## Y3Zn2Ga4 (C2/m), Hf substituting for Y (site 2 of 2), 1 in 9
DFT (LDA) results
remark: doubtful: it includes the strain energy of another functional's geometry
substitution energy: 0.7 eV

## Ag-Zn compound AgZn4 (C2/m, monoclinic)
DFT-PBEsol results
density of states within about 0.2 eV of the Fermi level: 0.259 states/eV per atom

## KPtF6 (R-3m)
HSEsol results
remark: doubtful: the run may have ended in a false, metastable or unconverged electronic or spin state
density of states within about 0.4 eV of the Fermi level: 0.639 states/eV per atom

## BaPb3Cu4Te8 (I4mm)
DFT (r2SCAN) results
density: 7.064 g/cm³
mean distance to the nearest neighbour: 2.755 Å
lattice constant a: 6.803 Å
lattice constant c: 20.66 Å
mean distance from Ba to its 14 nearest neighbours: 3.716 Å
mean distance from Pb to its 14 nearest neighbours: 3.952 Å

## CoSb2O3Br2 (P-1, triclinic), two-dimensional (2D) nanosheet, 2 layers
r2SCAN+rVV10 results
remark: not the ground state
electron affinity: 4.0 eV

## Ba-Ca compound Ba8Ca (I4/mmm, tetragonal), (100) surface, 12.8 Å film
r2SCAN+SOC results
remark: doubtful: it includes the strain energy of another functional's geometry
surface energy: 0.4 J/m2

## BaPb2SrO4 (barium lead strontium oxide) (Cmmm, orthorhombic)
DFT (LDA) results
remark: doubtful: the gap is so narrow that the bands may be inverted
mean electron mass: 0.09 m_e

## Ba3CaAu2O4Cl2 (Pm, monoclinic)
SevenNet-0 (machine-learned potential) results
volume: 25 Å³/atom

## Rh2Co3Ru (P-1)
DFT-PBEsol results
density of states within about 0.4 eV of the Fermi level: 1.345 states/eV per atom
spin polarisation near the Fermi level: -15.83 %
shear modulus (Hill average): 141.5 GPa
Young's modulus (Hill average): 359.3 GPa
largest spin moment on one atom: 1.573 μB
Poisson's ratio (Hill average): 0.269

## Ba4SbTe2Br (I4/mmm, tetragonal)
GW (G₀W₀@r2SCAN) results
computed band gap: 1.6 eV

## Cr-Au compound CrAu3 (I4/mmm, tetragonal), neutral interstitial N atom (N_i), 32-atom cell, Au-rich
hybrid DFT (HSE06) results
remark: doubtful: it includes the strain energy of another functional's geometry
defect formation energy: 3.0 eV

## Sc3InHf2N6 (Pm), neutral Sc-on-Hf antisite (site 1 of 2), 24-atom cell
HISS results
density of states within about 0.4 eV of the Fermi level: 0.133 states/eV per atom

## montebrasite (LiHAlPO5), neutral Li-on-Al antisite (Li_Al) (site 1 of 2), 36-atom cell, from the pure elements
hybrid DFT (HSE06) results
remark: doubtful: it includes the strain energy of another functional's geometry
defect formation energy: 9.3 eV

## SbTeSe (C2/m, monoclinic)
DFT (r2SCAN) results
energy of formation: -0.2 eV/atom

## Cu4O3 (I41/amd), Be substituting for Cu (4-fold site), 6.25% Be
LDA+U results
density of states within about 0.4 eV of the Fermi level: 0.043 states/eV per atom
spin polarisation near the Fermi level: -40.60 %
net spin moment of the cell: 6.988 μB
largest spin moment on one atom: 0.632 μB

## AuGeAs2 (I-42d, tetragonal), neutral Au vacancy (V_Au), 32-atom cell
HISS results
density of states within about 0.4 eV of the Fermi level: 0.380 states/eV per atom